Calculated properties

A C atom (bonded to H and 2 C; one of 2 alike) of intact adsorbed CoCp2 on bare (010) surface of NiSi (space group Pnma, b < a and b < c) (coverage 0.89 per nm²) was studied in PBEsol ΔSCF on r2SCAN+rVV10 geometries (remark: its lab check passed, but had no case like this; the thin slab distorts; the surface is metastable, as it has a lower form; partly dissociated, with a bond stretched by over 18%; a bond of the surface opens), where its C 1s binding energy (referenced to the Fermi level, calibrated to one measured line) equals 284.20 eV.

Within r²SCAN, an O atom (bonded to 1 In, 1 Ga and 2 Zn; to 1 Ga and 2 Zn without the defect; 2.78 Å from the defect) at an O vacancy (charge +2; the missing O was bonded to 2 In, 1 Ga and 1 Zn; nearest metals Ga at 2.1 Å, Zn at 2.4 Å, In at 2.4 Å, In at 2.7 Å and Ga at 3.0 Å) in In-Ga-Zn oxide (amorphous, 2:1:2 metal atomic ratio) (remark: not checked against measurements; a learned potential made the glass; includes a lasting rearrangement of the glass; without the cell's charged background, about 0.2 eV higher per unit of positive charge; with the core hole its sign may differ) is found to have an initial-state chemical shift of the O 1s binding energy from its mean in the defect-free film of 0.12 eV and a defect-induced initial-state shift in the O 1s binding energy of the same atom of 0.50 eV.

The band of the C-C stretch of CH bonded to two C and Ru (mixed with the skeletal bend at CH bonded to two C and Ru; C-C stretch of CH2 bonded to two C; the lower in wavenumber of 2 such; one mode per cell) at the reacting site after the step Ru(chd)(CO)3 → Ru(chd)(CO)2* + CO (chd = 1,3-cyclohexadiene) on (0001)-oriented β-Si3N4 with 6.0 NH2 and 6.0 NH surface species per nm² (1.5 nm² cell) was studied in rev-vdW-DF2 (remark: such values missed their lab check in r2SCAN+rVV10; the product may have lower forms), where its harmonic frequency equals 989 1/cm.

Within HSE06-D3(BJ)//r2SCAN+rVV10, the etch step (*Si)3SiBr + H2O(g) + H2O(g) → (*Si)3Si(OH) + HBr(g) + H2O(g) (H2O replacing Br, with a second H2O as the proton's relay) on Si(111) surface with each topmost Si atom bonded to one Br atom (1.15 nm² cell) (remark: not checked against measurements) is found to have a ΔE_ads of the co-adsorbed reactant pair (negative if favorable) of -0.48 eV, a net energy change from isolated reactants to isolated products of 0.27 eV, a reaction energy before product desorption (relative to isolated reactants) of -0.51 eV and an energy to remove the two co-adsorbed product molecules to the gas phase of 0.77 eV.

Within PBEsol at r2SCAN's lattice, the B_Mg defect in periclase (MgO) (charge +1, C3v symmetry, local vibrational mode: the 2nd highest of 3, mostly of atoms other than the defect's B) (remark: its lab check passed, but had no case like this) is found to have a harmonic vibrational frequency of 837 1/cm.

Sb on Si's site next to interstitial F in zinc-blende SiGe (F-43m) (an ordered alloy, charge 0, Cs symmetry) was studied in PBEsol at r2SCAN's lattice (remark: the defect has a further local mode, which wasn't calculated), where its bond length r(F–Si) at the defect centre (64-site cell, one-point Brillouin-zone sampling) equals 1.840 Å.

The 14 O atoms (those within 4 Å of the defect) at an O vacancy holding one H (charge -1; as H on metal; the missing O was bonded to 2 In and 2 Ga; nearest metals Ga at 1.8 Å, In at 2.4 Å, Ga at 2.5 Å, In at 3.1 Å and In at 3.3 Å) in In-Ga-Zn oxide (amorphous, 2:3:1 metal atomic ratio) was studied in r²SCAN (remark: not checked against measurements; a learned potential made the glass; it may ionize in a larger cell; metals trap two of the electrons, and in HSE06 such forms are almost never as stable as charge +1; without the cell's charged background, about 0.2 eV higher per unit of positive charge), where its average O 1s XPS binding-energy shift (initial-state approximation, referenced to the same atoms without the defect) equals 0.11 eV.

the step in which adsorbed Rh(CH2CHCH2)3 and adsorbed O react to give adsorbed Rh(CH2CHCH2)2(CH2CHCH) and adsorbed OH on Rh(111) was studied in harmonic transition-state theory on r2SCAN+rVV10//rev-vdW-DF2 (remark: the same calculation in rev-vdW-DF2 missed its lab check on barriers; a lower path, on which other bonds change too, may exist; the barrier may be far too high, as the path may not begin at the reactant's lowest pose; the slab's lower magnetic state isn't used), where its log10 of the site-normalized forward rate constant in s⁻¹ at unit coverages, 200 °C equals -1.5, its log10 of the site-normalized forward rate constant in s⁻¹ at unit coverages, 300 °C equals 1.2 and its log10 of the site-normalized forward rate constant in s⁻¹ at unit coverages, 400 °C equals 3.0.

2H-MoSe2 (P63/mmc) with Sb on 2.08% of the Se sites (6.7×10²⁰ cm⁻³) (bulk layered crystal, periodic array of neutral dopants, at the undoped r2SCAN+rVV10 lattice, no spin-orbit coupling) was studied in HSE06 on r2SCAN+rVV10 geometries (remark: not checked against measurements), where its E_VBM − EF (pristine host, rigid bands, equal hole concentration) equals 0.303 eV and its DOS at the Fermi level in the rigid-band approximation (undoped host, same hole density) equals 5e+21 per eV per cm³.

Within r2SCAN+rVV10, Ta(NMe2)5 adsorbed on bare Cu2O(111) (coverage 0.81 per nm², intact) is found to have a surface preparation energy (distortion to the adsorption geometry) of 0.90 eV, an adsorbate deformation energy of 2.23 eV, an interaction energy between the distorted adsorbate and distorted surface of -5.54 eV and a dispersion component of the adsorption energy from the nonlocal correlation functional of -1.20 eV.

Within LAK on r2SCAN geometries, a Zn atom (bonded to 5 O at 1.93 to 2.28 Å) in amorphous GaZnO_x (Ga/Zn = 1/1) (defect-free, quenched sample 5) (remark: such values missed their lab check; a learned potential made the glass) is found to have a ⁶⁷Zn NQCC (C_Q) of 20.7 MHz.

A surface Ga atom (bonded to 4 O; 0.7 Å below the adsorbate-free surface's top heavy atom) beside reacted H2 (split into H (on Ga) and H (on O)) on clean β-Ga2O3(010) surface (coverage 0.73 per nm²) was studied in PBEsol ΔSCF on r2SCAN+rVV10 geometries (remark: its lab check passed, but had no case like this; the surface is metastable, as it has a lower form; other products may be lower), where its Ga 2p3/2 binding energy shift relative to the substrate peak equals 0.91 eV.

Within r²SCAN, an O atom (bonded to 2 In and 2 Zn; 2.59 Å from the defect) at an O vacancy (charge 0; the missing O was bonded to 2 In and 2 Zn; nearest metals In at 1.6 Å, In at 1.8 Å, Zn at 2.3 Å, Zn at 2.5 Å and Zn at 3.2 Å) in In-Ga-Zn oxide (amorphous, 3:1:1 metal atomic ratio) (remark: not checked against measurements; a learned potential made the glass; includes a lasting rearrangement of the glass; with the core hole its sign may differ) is found to have an initial-state chemical shift of the O 1s binding energy from its mean in the defect-free film of 0.37 eV and a defect-induced initial-state shift in the O 1s binding energy of the same atom of 0.20 eV.

Within r2SCAN+rVV10, the Ir(100) surface carrying 20.4 adsorbed fluorine atoms per nm², with no termination before adsorption (1.18 nm² cell) (remark: a rebuilt layer, which a real surface needn't reach; this method missed its lab check on level shifts) is found to have a work function (WF) of 7.90 eV and a work function change relative to the unmodified surface of 2.16 eV.

An H atom (neighbours In at 1.74 Å (which has 4 O), Zn at 2.19 Å (4 O); nearest O at 2.75 and 2.76 Å) at interstitial H (charge -1; as H on metal; nearest metals In at 1.7 Å, Zn at 2.2 Å, Ga at 3.0 Å, In at 3.1 Å and In at 3.5 Å) in In-Ga-Zn oxide (amorphous, 10:1:1 metal atomic ratio) was studied in LAK on r2SCAN geometries (remark: such values missed their lab check, which had only other elements; a learned potential made the glass; usually not the lowest form at this charge; includes a lasting rearrangement of the glass), where its ²H C_Q equals 0.066 MHz and its electric field gradient asymmetry parameter equals 0.04.

Within a mean-field microkinetic model on rev-vdW-DF2 (worse than guessing on published processes), thermal ALD of RhSi on Si-terminated MnP-type RhSi(011) (b < a < c) using [RhCl(PF3)2]2 followed by SiH3N(CH3)2 (doses: 10 Pa for 2 s then 100 Pa for 10 s, with 5 s purges) (remark: this model missed its lab check; growth from the precursor alone may be false; some by-products' volatility is assumed; saturation is unsure, as dense layers rebuild the surface; the precursor may go on decomposing, so the real window may end far lower; the film may be impure; the window has gaps; a dose's limit may be the assumed depth at some temperatures; near this end, the deposit may be partly another silicide or the metal; near this end, more of the metal goes into another compound than into the film) is found to have an ALD process window, max. temperature (50–400 °C scanned) of 350 °C.

Within r2SCAN+rVV10, the reaction Zr(NMe2)2* + F* + HNMe2(g) → Zr(NMe2)3* + HF(g) at a top Zr atom (originally bonded to 6 F) on amorphous ZrF4 (1.39 nm² cell) (remark: not checked against measurements; a state may be metastable; one site of one small amorphous model) is found to have an energy of reaction for ligand uptake of 1.31 eV.

Within r²SCAN, antipolar orthorhombic (Pbca) HfO2 with S on 3.12% of the anion sites (stress-free, Hf32O62S2 cell) (remark: not checked against measurements) is found to have a total energy relative to the ferroelectric orthorhombic phase (Pca21) of -23.2 meV per formula unit.

The C_Si–Al_Si center in 4H-SiC (4H polytype, charge 0, spin 1/2, on the quasi-cubic site of Si and the quasi-cubic site of Si, about C1 symmetry, nucleus: Si with 4 C at 1.87 to 1.94 Å, 1.94 Å from the atom with the most spin) was studied in HSE06 (remark: the isotropic part lacks core polarization), where its ²⁹Si a_iso equals 29.9 MHz and its anisotropic ²⁹Si hyperfine constant b (A∥ = a + 2b) equals -2.46 MHz.

Within r2SCAN+rVV10, a surface O atom (bonded to H and 2 Al, and to Ir of the adsorbate; donating an H bond to O; 0.1 Å above the adsorbate-free surface's top heavy atom; one of 2 alike) beside the adsorbed product of the step O-H* + Ir(acac)3 → O-Ir(acac)2* + Hacac on hydroxylated α-Al2O3(0001), with 15.3 bridging OH per nm² (coverage 0.73 per nm²) (remark: the product may have lower forms) is found to have a length of the O–H bond of 0.97 Å, a shortest O–Al bond length of 1.85 Å, a distance from O to its farthest bonded Al neighbor of 2.19 Å, a surface–adsorbate O–Ir bond length of 2.05 Å and a H···O distance of the donated hydrogen bond of 1.86 Å.

the gas-phase dissociative ionization e⁻ + MnCp(C2H4)(CO)2 → MnCp(C2H4)(CO) + CO⁺ + 2 e⁻ was studied in B2GP-PLYP-D3(BJ)//ωB97X-D3(BJ) (remark: not checked against measurements; the double hybrid and the other functionals disagree; a ground state's spin is unsure; spin-contaminated), where its thermochemical threshold at 0 K equals 16.91 eV.

the reaction Al(Me-amd)(C2H5)2* → Al(Me-amd)(C2H5)* + C2H5* on Al-terminated Ni2Al3(10-11) (Me-amd: N,N'-dimethylacetamidinate) was studied in rev-vdW-DF2 (remark: this method puts whole depositions too far uphill), where its ΔrE for separately adsorbed species equals -0.83 eV.

Within HISS, interstitial copper near the interface between amorphous SiO2 and the underlying amorphous InGaZnO4 (0.2 Å into the amorphous InGaZnO4 from interface 2, bonded to 4 O at charge +3, bonded to 2 O at charge +1, Fermi level at the VBM of amorphous InGaZnO4, against fcc Cu) (remark: one site in one model; not converged with the cell's size; a hybrid's energy for a metal is a doubtful reference; not checked against measurements) is found to have a defect formation energy in charge state +3 of -5.13 eV and a defect formation energy in charge state +2 of -5.30 eV.

Within ωB97X-D3(BJ), the transition state of the gas-phase protolysis Ta(CH3O)Cl4 + CH3OH → Ta(CH3O)2Cl3 + HCl (singlet path) is found to have a H···Cl separation in the nascent bond of 1.39 Å and a MBO of the forming H–Cl bond of 0.74.